DFT results

Crystal, Space group, Case, Theory, Result, measured
beta-niobium subcarbide, -, at 6 GPa, PBEsol, calculated energy band gap 0.00 eV, "NbC0.5 (alloy, orthorhombic) at ambient pressure: band gap = 0 eV (a metal, no gap)"
CdMg7S6Se2, P3m1, +2% biaxial strain in the (0001) plane, HSEsol, calculated minimum vertical band gap 3.260 eV, -